First-principles data

Zn5Ga20O2N22 [Imm2, orthorhombic] was studied in DFT-r2SCAN, where its magnetic moment per atom equals 0.00 μ_B/atom. Within DFT-r2SCAN, Al2SbTe [P4/mmm, tetragonal] is found to have a magnetic moment per atom of 0.00 μ_B/atom. Cs6K4Pd3Pt2C10 [Cm, monoclinic] was studied in DFT-r2SCAN, where its magnetic moment per atom equals 0.00 μ_B/atom. Within r²SCAN+rVV10, rhombohedral perovskite mercury titanate [R-3c, rhombohedral] is found to have a magnetic moment per atom of 0.00 μ_B/atom. YGeSi [Cmcm, orthorhombic] was studied in rev-vdW-DF2, where its magnetic moment per atom equals 0.00 μ_B/atom. ZnIn4Se5 [P-3m1, trigonal] was studied in DFT-r2SCAN, where its magnetic moment per atom equals 0.00 μ_B/atom. CuAsSe [Pnma] was studied in DFT-r2SCAN, where its magnetic moment per atom equals 0.00 μ_B/atom. ScHfN2 [I41/amd] was studied in DFT-r2SCAN, where its magnetic moment per atom equals 0.00 μ_B/atom. Within r²SCAN+rVV10, Hg4Cd4PoTe7 [F-43m] is found to have a magnetic moment per atom of 0.00 μ_B/atom. Within DFT-r2SCAN, Ca2Au5Zn5 [Pmmm, orthorhombic] is found to have a magnetic moment per atom of 0.00 μ_B/atom. TbZrSe2 [R-3m, rhombohedral] was studied in DFT-r2SCAN (remark: 4f moments left out), where its magnetic moment per atom equals 0.00 μ_B/atom. AlIrO3 [P6_3/mmc, hexagonal] was studied in DFT-HSE06, where its magnetic moment per atom equals 0.00 μ_B/atom. GaO(NO3) [Pca2_1, orthorhombic] was studied in r²SCAN+rVV10, where its magnetic moment per atom equals 0.00 μ_B/atom. Within r²SCAN+rVV10, Li5MgVNiAs4 [I222] is found to have a magnetic moment per atom of 0.00 μ_B/atom. Within PBE0, rock-salt CaO [Fm-3m] is found to have a magnetic moment per atom of 0.00 μ_B/atom. aluminium nitride [Pnnm, orthorhombic] was studied in DFT-r2SCAN, where its magnetic moment per atom equals 0.00 μ_B/atom. Within DFT-r2SCAN, Zn8Si18O41(BO3)2 [C2, monoclinic] is found to have a magnetic moment per atom of 0.00 μ_B/atom. ZnGeS2 [P3m1, trigonal] was studied in DFT-r2SCAN, where its magnetic moment per atom equals 0.00 μ_B/atom. Hf3N4H [P4mm, tetragonal] was studied in DFT-r2SCAN, where its magnetic moment per atom equals 0.00 μ_B/atom. FeRhO3 [R3c, rhombohedral] was studied in r²SCAN+U, where its magnetic moment per atom equals 0.00 μ_B/atom. Within DFT-r2SCAN, In6Se3S4 [R3, rhombohedral] is found to have a magnetic moment per atom of 0.00 μ_B/atom. Within DFT-r2SCAN, Sc3NbN4 [P6_3/mmc, hexagonal] is found to have a magnetic moment per atom of 0.00 μ_B/atom. Cs3InBi2 [Ibam, orthorhombic] was studied in r²SCAN+rVV10, where its magnetic moment per atom equals 0.00 μ_B/atom. Within r²SCAN+rVV10, Ga2GeTe [P-4m2, tetragonal] is found to have a magnetic moment per atom of 0.00 μ_B/atom. Within DFT-r2SCAN, Ti2ReSi6 [C222, orthorhombic] is found to have a magnetic moment per atom of 0.00 μ_B/atom. Within DFT-PBEsol, B4CN2 [P4_2/mmc, tetragonal] is found to have a magnetic moment per atom of 0.00 μ_B/atom. LiInGaGeAs [R3m, rhombohedral] was studied in r²SCAN+rVV10, where its magnetic moment per atom equals 0.00 μ_B/atom. ZnSc8Hf6N15 [R-3m, rhombohedral] was studied in DFT-r2SCAN, where its magnetic moment per atom equals 0.00 μ_B/atom. LiAuGa2Te4 [I-42m] was studied in r²SCAN+rVV10, where its magnetic moment per atom equals 0.00 μ_B/atom. Within r²SCAN+U, Cu2WO4 [I4_1/amd, tetragonal] is found to have a magnetic moment per atom of 0.00 μ_B/atom. ScTi4C4O [I4/mmm, tetragonal] was studied in DFT-r2SCAN, where its magnetic moment per atom equals 0.00 μ_B/atom. Within DFT-r2SCAN, Bi12AlO20 [I23] is found to have a magnetic moment per atom of 0.00 μ_B/atom.